Calculated properties

[GLLB-SC] hexagonal CdTe: average electron effective mass = 0.08 m_0; vs experiment: CdTe (zincblende, F-43m): electron mass = 0.096 m_e (298 K)
[r2SCAN+rVV10] SnSi3O6 (R3, #146): average electron effective mass = 1.43 m_0
[TPSS] strontium cadmium tungsten oxide (SrCdW2O8) (I-4, #82): average electron effective mass = 0.90 m_0
[WC] BaLiBi intermetallic (P63/mmc, #194): average electron effective mass = 0.28 m_0